DFT results

* Ga3AlP4 (P-43m): SCAN energy of mixing from GaP and AlP in the F-43m structure 2.025 meV/atom